DFT results

[hybrid DFT (HSE06)] KZn2(BO3)Cl2 (space group R32, No. 155): high-frequency dielectric constant = 2.33, n = 1.53, Δn = 0.001, electronic zero-frequency reflectivity R(0) = 0.043, electronic contribution to the polarizability = 13.7 Å³ per formula unit
[hybrid DFT (HSE06)] Na2PdC2 (space group P-3m1, No. 164): high-frequency dielectric constant = 5.49, n = 2.34, Δn = 0.678, electronic zero-frequency reflectivity R(0) = 0.162, electronic contribution to the polarizability = 12.8 Å³ per formula unit
[DFT (r2SCAN)] NaEr(SO4)2 (space group P2_1/m, No. 11): high-frequency dielectric constant = 2.59, ε_ionic = 4.53, n = 1.61, Δn = 0.063, electronic zero-frequency reflectivity R(0) = 0.055, electronic contribution to the polarizability = 12.4 Å³ per formula unit
[hybrid DFT (HSE06)] CaMn3(P2O7)2 (space group P2_1/c, No. 14): high-frequency dielectric constant = 2.80, n = 1.67, Δn = 0.017, electronic zero-frequency reflectivity R(0) = 0.064, electronic contribution to the polarizability = 23.4 Å³ per formula unit
[hybrid DFT (HSE06)] SrGd2O4 (space group Fd-3m, No. 227): high-frequency dielectric constant = 3.42, n = 1.85, Δn = 0.000, electronic zero-frequency reflectivity R(0) = 0.089, electronic contribution to the polarizability = 13.0 Å³ per formula unit
[r²SCAN and r²SCAN+rVV10] ZrSn2F8 (space group C2/m, No. 12): high-frequency dielectric constant = 2.81, ε_ionic = 11.2, n = 1.68, Δn = 0.064, electronic zero-frequency reflectivity R(0) = 0.064, electronic contribution to the polarizability = 16.5 Å³ per formula unit
[DFT (r2SCAN)] RbSbO2 (space group C2/c): high-frequency dielectric constant = 3.39, ε_ionic = 5.90, n = 1.84, Δn = 0.262, electronic zero-frequency reflectivity R(0) = 0.088, electronic contribution to the polarizability = 8.93 Å³ per formula unit
[hybrid DFT (HSE06)] type-II clathrate Si (space group Fd-3m): high-frequency dielectric constant = 8.80, n = 2.97, Δn = 0.000, electronic zero-frequency reflectivity R(0) = 0.246, electronic contribution to the polarizability = 4.01 Å³ per formula unit; vs observed: Si (diamond, Fd-3m): electronic permittivity 11.7 (300 K), refractive index 3.4 (300 K)